First-principles data

According to r2SCAN molecular dynamics, one impact of a neutral 50 eV Ar atom on clean Si0.5Ge0.5(100)-p(2×2) surface with buckled dimers (along the surface normal, targeted 0.1 Å off the highest Si atom, path 0.10 Å from Si (0.9 Å deep) and 1.97 Å from Ge (3.1 Å deep), 0 K slab, depth zero at the host's highest atom, positive downward) (remark: one trajectory, not a mean) has a kinetic energy of the slab (at 330.9 fs) of 10.19 eV and a kinetic energy of the slab (at 582.9 fs) of 6.11 eV.
At the r2SCAN molecular dynamics level, one impact of a neutral 25 eV Kr atom on (2×1)-reconstructed silicon (100) surface with one bromine atom bonded to each dimer atom (θi = 0°, b = 0.93 Å from Br at +2.1 Å and 0.70 Å from Si at 0 Å relative to the top, T_slab = 0 K, depth positive below the host's top atom and negative above) (remark: one trajectory, not a mean) shows a kinetic energy of the slab (at 69.5 fs) of 14.96 eV, a kinetic energy of the slab (at 106.9 fs) of 10.93 eV, a kinetic energy of the slab (at 190.9 fs) of 8.42 eV, a kinetic energy of the slab (at 307.9 fs) of 6.41 eV, a kinetic energy of the slab (at 373.9 fs) of 7.35 eV and a kinetic energy of the slab (at 415.9 fs) of 8.55 eV.